Compound, Space group, Case, Method, Remark, Result, experiment
rhenium molybdenum oxide ReMoO₆, P4mm, +3% axial strain in the [100] direction, GGA-PBEsol, doubtful, energy relative to the unstrained cell 8.022 meV/atom, -
intermetallic HfRu, Pm-3m, keeping the HfCo lattice, GGA-PBE, -, density of states within about 0.2 eV of the Fermi level 0.223 states/eV per atom; mean Fermi velocity 8.370 10⁵ m/s; shear modulus (Hill average) 124.2 GPa; Young's modulus (Hill average) 324.9 GPa; elastic constant C11 485.0 GPa; elastic constant C12 179.8 GPa, -
Si₅C₃Ge₂, Imm2, "(001) biaxial strain, ε_∥ = +3%, ε_⊥ = 0", r2SCAN meta-GGA, doubtful, energy relative to the unstrained cell 21.86 meV/atom, -
indium gallium arsenide In₅GaAs₆, P-4m2, at 1.5 GPa, DFT-LDA, -, calculated band gap 0.0 eV, -
Hf4CN3, I4/mmm, at 12 GPa, GGA-PBEsol, -, volume 11 Å³/atom, -
yttrium indium nitride Y₃In₄N₇, C2/m, keeping the Y₃Sc₄N₇ lattice, r2SCAN meta-GGA, -, mean distance to the nearest neighbour 2.313 Å; mean distance from the In site to its 6 nearest neighbours 2.332 Å, -
AlBN₂, P3m1, -, WC, -, volume 8 Å³/atom, -
Cd₄SSeTe₂, Pm, -3% biaxial strain parallel to (001), Stillinger-Weber (force field), -, "energy relative to the unstrained cell 15.73 meV/atom; mean in-plane stress, positive in tension -2.881 GPa", -
GeSb2Te4, I-4m2, at 0.5 GPa, GGA-PBE, -, lattice constant a 6.081 Å; lattice constant c 12.03 Å; density 6.170 g/cm³; mean distance to the nearest neighbour 3.007 Å; shortest distance from Sb to its first shell of neighbours 3.041 Å; longest distance from Sb to its first shell of neighbours 3.058 Å, "GeSb2Te4 (stable, layered, R-3m) at ambient pressure: density = 6.467 g/cm³ (calculated from lattice parameters)"
ZnCdSSe, Pm, +1% axial strain in the [010] direction, GLLB-SC, -, hole mass (harmonic mean over directions) 0.332 m_e, -
cobalt chloride CoCl₂, C2/m, -, rVV10, -, lattice constant a 6.217 Å; lattice constant b 3.560 Å; lattice constant c 6.021 Å; density 3.449 g/cm³; mean distance to the nearest neighbour 2.450 Å; β of the conventional cell 110.3 °, "CoCl2 (hexagonal, R-3m): density = 3.36 g/cm³ (298 K)"
yttrium scandium indium nitride YScIn₂N₄, Pmm2, +0.8% axial strain in the [100] direction, optB86b-vdW, -, volume 13 Å³/atom, -